Computed values

With HSE06+D3(BJ)//r²SCAN+rVV10, we obtain for Mg2 supported on 4H-SiC(0001) with one H bonded to every surface Si atom (lowest form found, unreacted with the surface) (remark: the same calculation in r2SCAN+rVV10 missed its lab check) an energy released per atom when isolated adatoms aggregate into the cluster (positive if exothermic) of 0.11 eV, a reaction energy for cluster(N) → cluster(N−1) + isolated adatom, all adsorbed of 0.21 eV and a cluster binding energy per atom with respect to atoms in vacuum (> 0 if bound) of 0.37 eV.
Calculations on a 2-atom Re cluster on Pt(111) (lowest form found, unreacted with the surface) with r²SCAN+rVV10 (remark: this method missed its lab check; the program warned about an electronic state) yield an energy released per atom when isolated adatoms aggregate into the cluster (positive if exothermic) of 0.50 eV, a reaction energy for cluster(N) → cluster(N−1) + isolated adatom, all adsorbed of 0.99 eV, an energy per atom above the bulk-metal reference of 2.25 eV and a cluster binding energy per atom with respect to atoms in vacuum (> 0 if bound) of 5.71 eV.